Formula  Space group  Case  Functional  Result
molybdenum disulphide  P6$_{3}$/mmc, hexagonal  carriers: holes  PBEsol, with HSE06's band energies  ρ$_{acoustic}$/ρ$_{total}$ for holes, to the nearest 5% 70 %; m*$_{DOS}$,h (HSE06 bands) 0.63 m0
Al$_{3}$LiSb$_{2}$Si  P3m1, trigonal  carriers: holes  PBEsol, with HSE06's band energies  ρ$_{acoustic}$/ρ$_{total}$ for holes, to the nearest 5% 15 %; m*$_{DOS}$,h (HSE06 bands) 0.38 m0
chalcopyrite InGaP2  I-42d  carriers: holes  PBEsol, with HSE06's band energies  ρ$_{acoustic}$/ρ$_{total}$ for holes, to the nearest 5% 20 %; m*$_{DOS}$,h (HSE06 bands) 0.79 m0
GaSe  P-6m2  -  PBEsol, with HSE06's band energies  ρ$_{acoustic}$/ρ$_{total}$ for holes, to the nearest 5% 10 %; hole transport relaxation time τ$_{h}$ 28 fs; c-axis hole mobility (tetragonal, trigonal or hexagonal crystal) 300 cm²/Vs; hole mobility μ$_{h}$ along the most favorable axis, calculated with full matrix elements 300 cm²/Vs; thermopower magnitude at a hole density of 10¹⁸ cm⁻³ from the same model 380 uV/K; m*$_{DOS}$,h (HSE06 bands) 0.54 m0
molybdenum(VI) oxide-II  -  -  PBEsol, with HSE06's band energies  ρ$_{acoustic}$/ρ$_{total}$ for holes, to the nearest 5% 5 %; hole transport relaxation time τ$_{h}$ 10 fs; hole mobility μ$_{h}$ along the most favorable axis, calculated with full matrix elements 17 cm²/Vs; thermopower magnitude at a hole density of 10¹⁸ cm⁻³ from the same model 630 uV/K; m*$_{DOS}$,h (HSE06 bands) 5.51 m0; hole weighted mobility μ$_{w}$ (mobility × DOS mass^(3/2)) 130 cm²/Vs
zirconium dibromide  P6$_{3}$/mmc, hexagonal  carriers: holes  PBEsol, with HSE06's band energies  ρ$_{acoustic}$/ρ$_{total}$ for holes, to the nearest 5% 10 %; m*$_{DOS}$,h (HSE06 bands) 1.13 m0
ordered Ge$_{0.5}$Si$_{0.5}$  P$\bar{6}$m2, hexagonal  carriers: holes  PBEsol, with HSE06's band energies  ρ$_{acoustic}$/ρ$_{total}$ for holes, to the nearest 5% 30 %; m*$_{DOS}$,h (HSE06 bands) 0.28 m0
ordered W$_{0.5}$Mo$_{0.5}$TeSe  P$\bar{6}$m2, hexagonal  carriers: holes  PBEsol, with HSE06's band energies  ρ$_{acoustic}$/ρ$_{total}$ for holes, to the nearest 5% 10 %; m*$_{DOS}$,h (HSE06 bands) 1.21 m0